First-principles data

When gaseous SeH(OMe)⁺ (doublet, cation of: hydrido(methoxo)selenium) is calculated with ωB97X-D3(BJ), the centre-to-ligand Se–H distance is 1.477 angstrom, the Se–O distance is 1.706 angstrom and the θ(H–Se–O) is 93 deg.
When gaseous SeH(OEt)⁻ (doublet, anion of: ethoxohydridoselenium) is calculated with ωB97X-D3(BJ), the centre-to-ligand Se–H distance is 1.462 angstrom, the Se–O distance is 2.435 angstrom and the θ(H–Se–O) is 81 deg.
We ran PBE0-D3(BJ) on gaseous SeH(SMe) and found that its Se-L bond length (L bound through H) is 1.474 angstrom, its Se-L bond length (L bound through S) is 2.180 angstrom, its IAO partial charge of the central Se atom is -0.04 e and its central-atom Se charge from Bader charge analysis is 0.19 e.
We ran PBE0-D3(BJ) on gaseous SeH(SiMe3) and found that its Se-L bond length (L bound through H) is 1.466 angstrom, its Se-L bond length (L bound through Si) is 2.299 angstrom, its IAO partial charge of the central Se atom is -0.31 e and its central-atom Se charge from Bader charge analysis is -0.56 e.
We ran ωB97X-D3(BJ) on gaseous SeHBr⁻ (doublet, anion of: bromohydridoselenium) and found that its Se–H distance is 1.462 angstrom, its Se–Br distance is 2.915 angstrom and its θ(Br–Se–H) is 84 deg.